{"formula": "PbCdSn₂S₄", "sg": "Imma, orthorhombic", "xc": "AM05", "remark": "doubtful: it includes the strain energy of another functional's geometry", "heat of formation [eV per atom]": -0.45}
{"formula": "BaRh₂B₂", "sg": "I4/mmm, tetragonal", "xc": "hybrid DFT (HSE06)", "remark": "doubtful: it includes the strain energy of another functional's geometry", "heat of formation [eV per atom]": -0.64}
{"formula": "Lu₂Pd₅B₄", "sg": "Fmmm, orthorhombic", "xc": "r2SCAN+SOC", "heat of formation [eV per atom]": -0.38}
{"formula": "YCu₂Sb", "sg": "P6₃/mmc, hexagonal", "xc": "hybrid DFT (HSE06)", "remark": "doubtful: it includes the strain energy of another functional's geometry", "heat of formation [eV per atom]": -0.60}
{"formula": "Ta2MoS2Se4", "sg": "P3m1", "xc": "TPSS", "remark": "doubtful: it includes the strain energy of another functional's geometry", "heat of formation [eV per atom]": -0.79}
{"formula": "ZnAlAsSe", "sg": "R3m, rhombohedral", "xc": "BEEF-vdW", "heat of formation [eV per atom]": -0.60}
{"formula": "Ir₂Pt₂Ni₃Al₇", "sg": "P4/mmm, tetragonal", "xc": "r2SCAN+rVV10", "heat of formation [eV per atom]": -0.85}
{"formula": "CoPdZrSi₂", "sg": "F222, orthorhombic", "xc": "DFT (PBEsol)", "heat of formation [eV per atom]": -0.84}